First-principles data

## MnB2 [P6/mmm]
DFT-PBE results
mean density of states in a window of roughly ±0.4 eV centred on EF: 0.254 states/eV per atom
largest local spin magnetic moment μ_spin: 2.236 Bohr magnetons
observed: ordered moment 2.6 μB (for Mn, 77 K)

## CaHgGeSb2 [P-6m2]
DFT-PBEsol results
mean density of states in a window of roughly ±0.4 eV centred on EF: 0.519 states/eV per atom